At the optB88-vdW level, Sr3Au2Sn4 [#12] shows an average volume per atom of 29.6 Å³/atom.
According to r2SCAN+D3(BJ)-ATM, neutral Zr_Y in Y2ZrO5 [#15] (32-atom cell, chemical potentials of the pure elements) has an E_f of 2.26 eV.
At the r2SCAN level, Sc3AuO [#140] shows a DOS within ~0.4 eV of EF of 0.372 states/eV per atom.
According to HSE06, a 2D sheet of InSbSe3 has a VBM depth below vacuum of 5.45 eV.
According to mTASK, a neutral Ta vacancy in TaNb5C3 [R3] (36-atom cell) has a DOS within ~0.4 eV of EF of 0.427 states/eV per atom.
At the HISS level, the (010) facet of NbRu3Ni2Al4 [#38] (6.3 Å thin film) shows a theoretical E_gap of 0.00 eV.
At the r2SCAN level, the (100) facet of CaMgIn [#62] (7.7 Å thin film) shows an average distance from each atom to its closest neighbor of 2.988 Å, a slab thickness between the outermost nuclei of 5.955 Å and a minimum distance between any two atoms of 2.850 Å.
At the HSE06 level, a (001) thin film of Pt3AgCu8 (slab thickness ca. 13 Å, Miller indices {111} in the underlying cubic lattice, Ni substitution at the outermost Cu positions) shows a total magnetic moment per atom of 0.16 μB/atom.
At the r2SCAN level, Sn substituting for Mg in MgZrRhZn [F-43m] (1 in 8) shows a DOS within ~0.4 eV of EF of 0.560 states/eV per atom.
At the vdW-DF-cx level, a sheet of WMo2S5Te [Cm] (2 layers) shows a theoretical Eg (direct) of 0.918 eV.
At the HISS level, MgNi2O5 [#20] (remark: doubtful: the cells may be in different spin or electronic states, so their differences needn't come from the stated change) shows a theoretical max. energy gap near EF of 0.367 eV, a theoretical energy of the lowest unoccupied state relative to the highest occupied state of 0.367 eV and a largest single-site spin moment (m_max) of 1.272 μB.
According to r2SCAN, Rb substituting for Cs in CsCaAt3 [P63/mmc] (1 in 6) (remark: doubtful: a reported test of magnetic order or of stability may not show what is said of it) has an average nearest-neighbor distance at the 12-coordinate dopant site of 4.447 Å.